Calculated properties

## monoclinic ZrO₂, Ta-Cl pair (Ta_{Zr}–Cl_{O}), charge +1, spin 1/2, on the O site with 3 Zr at a mean 2.09 Å, about C1 symmetry, nucleus: Zr with 7 O at 2.04 to 2.32 Å, 4.0 Å from the atom with the most spin
HSE results
remark: hardly checked against measurements for such a metal; the isotropic part is numerically unsure by about 3 MHz; the isotropic part lacks core polarization
zirconium-91 principal hyperfine coupling (smallest in magnitude): 3.12 MHz
intermediate-magnitude principal value of the ⁹¹Zr hyperfine tensor: 3.79 MHz
largest-magnitude principal value of the ⁹¹Zr hyperfine tensor: 5.19 MHz